DFT results

(11-20) CdScCsCl<sub>6</sub> surface (space group P312), 6.7 Å thin film by HSE06 -> valence band maximum below the vacuum level 8.42 eV
ZrCuGaSe3 (space group Cmcm), (110) surface, 10.8 Å film by PBEsol -> valence band maximum below the vacuum level 5.03 eV
(11-20) Cd<sub>2</sub>MgS<sub>2</sub>Te surface (space group P3m1), 4.2 Å thin film by HISS+SOC -> valence band maximum below the vacuum level 6.72 eV
TaInOBr<sub>4</sub> (space group C2), atomically thin sheet, 1-layer slab by TASK -> valence band maximum below the vacuum level 6.46 eV
Hf<sub>3</sub>S<sub>3</sub>Se<sub>2</sub>Te (space group Cm), atomically thin sheet, 2L by LDA (remark: doubtful) -> valence band maximum below the vacuum level 5.29 eV
TiSn3S2Se6, Te substituting for S (next to 2 Sn and 1 Ti) in a sheet, 12.5% Te by HSE06 -> valence band maximum below the vacuum level 6.39 eV
U2O2Te (space group I4/mmm), (101) surface, 7.4 Å film by r²SCAN -> valence band maximum below the vacuum level 2.47 eV
CsBeF3 (space group P212121), (100) surface, 9.6 Å film by r²SCAN -> valence band maximum below the vacuum level 7.27 eV
ordered In<sub>0.75</sub>Ga<sub>0.25</sub>Se, atomically thin sheet by PBEsol (remark: doubtful) -> valence band maximum below the vacuum level 6.02 eV
BaAgBiTe3 (space group P21/m), (010) surface, 9.0 Å film by HLE16 -> valence band maximum below the vacuum level 5.83 eV
TbOCl (space group P4/nmm), (100) surface, 3.9 Å film by PBEsol -> valence band maximum below the vacuum level 4.64 eV
(0 0 1) B-tantalum pentoxide surface (space group C2/c), 8.0 Å thin film by HSEsol -> valence band maximum below the vacuum level 9.49 eV
Mo<sub>3</sub>S<sub>2</sub>Se<sub>4</sub> (space group Cm), atomically thin sheet, 2L by r²SCAN (remark: doubtful) -> valence band maximum below the vacuum level 4.94 eV
(0 0 1) In<sub>2</sub>S<sub>2</sub>Se surface (space group C2/c), 8.9 Å thin film by HSE06 -> valence band maximum below the vacuum level 6.96 eV
(10-11) Be<sub>2</sub>MgN<sub>2</sub> surface (space group P-3m1), 9.1 Å thin film by PBEsol+D3 -> valence band maximum below the vacuum level 4.23 eV
(0 1 0) WLa<sub>2</sub>N<sub>4</sub> surface (space group Fddd), 13.3 Å thin film by rev-vdW-DF2 -> valence band maximum below the vacuum level 4.38 eV